Computed values

HSE06 predicts that a W atom occupying a Hf lattice site in monoclinic hafnia [P2₁/c, no. 14] (total magnetic moment 1 μB for q = +1 and 2 μB for q = 0) (remark: the host also self-traps holes; such energies were too low in their lab check) has a vertical PL energy, valence band hole captured by the defect at q = 0 of 2.51 eV and a vertical optical transition energy for hole ionization at q = +1 of 4.48 eV.